First-principles data

compound & case & theory & remark & result \\
\hline
hydroxyl-covered (0001) face of alpha-Al₂O₃ with 15.3 bridged OH groups/nm² & band of the skeletal bend at C bonded to three C and Ru (the higher in wavenumber of 2 such; one mode per cell) at the reacting site after the step Ru(dmbd)(CO)3 → Ru(dmbd)(CO)2* + CO (dmbd = 2,3-dimethylbutadiene), in-plane cell area of 1.4 nm² & DFT (PBEsol) & not checked against measurements; the product may have lower forms & IR intensity per cell from the dynamic dipole normal to the surface 0.2 km/mol \\
alpha-cristobalite SiO₂ (101) surface carrying 4.9 × 10¹⁴ single silanols/cm² & band of the O-H stretch of hydrogen-bonded OH bonded to Si (the higher in wavenumber of 2 such; one mode per cell) at the reacting site after the step Mg-O-H* + Hf(NMe2)4 → Mg-O-Hf(NMe2)3* + HNMe2 (earlier: MgCp2 binds at O-H and loses Cp as CpH, then H2O replaces the grafted group's Cp with OH, releasing CpH), in-plane cell area of 1.6 nm² & rev-vdW-DF2 & not checked against measurements; the product may have lower forms & IR intensity per cell from the dynamic dipole normal to the surface 19 km/mol \\
Si(100)-(2×1) surface made up of H–Si–Si–OH dimers with all OH groups on one side of the row & band of the rock of CH3 bonded to C (mixed with the C-C stretch of CH3 bonded to C; N-C stretch of CH2 bonded to C and N; the 2nd highest in wavenumber of 3 such; one mode per cell) at the reacting site after the step O-H* + Hf(NEtMe)4 → O-Hf(NEtMe)3* + HNEtMe, in-plane cell area of 1.2 nm² & DFT (PBEsol) & not checked against measurements; the product may have lower forms; rough, from few k-points & infrared intensity per cell, sum of the two in-plane polarizations 10 km/mol \\
monoclinic HfO₂(001) surface after amination, with 3.8 bridging NH₂ per nm² and 3.8 bridging OH per nm² & band of the antisymmetric Si-C stretch of CH3 bonded to Si (mixed with the rock of CH3 bonded to Si; 2 modes per cell) at the reacting site after the step N-H* + SiMe3(NMe2) → N-SiMe3* + HNMe2, in-plane cell area of 1.1 nm² & r2SCAN+rVV10 & not checked against measurements; the product may have lower forms & IR intensity per cell from the dynamic dipole normal to the surface 0.1 km/mol \\
uncovered (111) face of aluminum & band of the symmetric C-H stretch of CH2 bonded to C and Ru (2 modes per cell) at the reacting site after the step Ru(dmbd)(CO)3 → Ru(dmbd)(CO)2* + CO* (dmbd = 2,3-dimethylbutadiene), in-plane cell area of 1.1 nm² & r2SCAN+rVV10 & not checked against measurements; the product may have lower forms & IR intensity per cell from the dynamic dipole normal to the surface 6.3 km/mol \\
(0001)-oriented β-Si₃N₄ with 6.0 NH₂ and 6.0 NH surface species per nm² & band of the antisymmetric Si-N stretch of N bonded to Hf and two Si (one mode per cell) at the reacting site after the step N-H* + HfCl4 → N-HfCl3* + HCl, in-plane cell area of 1.5 nm² & r2SCAN+rVV10 & not checked against measurements; the product may have lower forms & IR intensity per cell from the dynamic dipole normal to the surface 57 km/mol \\
uncovered (0001) face of ruthenium & band of the skeletal bend at Si bonded to three C and three Ru (mixed with the symmetric Ru-Si stretch of Si bonded to three C and three Ru; Ru-C stretch of CH3 bonded to Ru and Si; one mode per cell) at the reacting site before the step SiMe3* → SiMe2* + Me* (earlier: SiMe3(NMe2) dissociates at its bond to NMe2), in-plane cell area of 1.0 nm² & r2SCAN+rVV10 & not checked against measurements & IR intensity per cell from the dynamic dipole normal to the surface 4.9 km/mol \\
uncovered (110) face of molybdenum & band of the bend of CH bonded to two C and two Mo (mixed with the C-C stretch of CH bonded to two C and two Mo; the 6th highest in wavenumber of 7 such; 4 modes per cell) at the reacting site before the step C5H5* + H* → CpH (earlier: CpH dissociates at a bond to H), in-plane cell area of 1.1 nm² & rev-vdW-DF2 & not checked against measurements & IR intensity per cell from the dynamic dipole normal to the surface 1.4 km/mol \\
amorphous InGaZnO₄ with a surface OH density of 6.9 nm⁻² & band of the Ga-O stretch of OH bonded to two Ga (mixed with the In-O stretch of OH bonded to Ga and In; the lower in wavenumber of 2 such; one mode per cell) at the reacting site after the step O-GaMe2* + H2O → O-GaMe(OH)* + CH4 (earlier: GaMe3 binds at O-H and loses Me as CH4), in-plane cell area of 1.2 nm² & r2SCAN+rVV10 & not checked against measurements; one small patch, and a learned potential made the glass; the product may have lower forms; less sure, as it couples to atoms that were held & IR intensity per cell from the dynamic dipole normal to the surface 0.0 km/mol \\
H-covered In₀.₅Ga₀.₅P(001) 2×2 surface & band of the P-H stretch of PH bonded to Ga, In and P (one mode per cell) at the reacting site before the step PH3(g) + H* → PH2* + H2(g) (at a surface P atom; with one H on each dimer), in-plane cell area of 1.3 nm² & r2SCAN+rVV10 & not checked against measurements & IR intensity per cell from the dynamic dipole normal to the surface 1.8 km/mol \\